Computed values

HgMnF4 (space group P-43m) was studied in revPBE (remark: doubtful: the gap is so narrow that the bands may be inverted), where its orientationally averaged effective hole mass (harmonic average) equals 0.850 mₑ.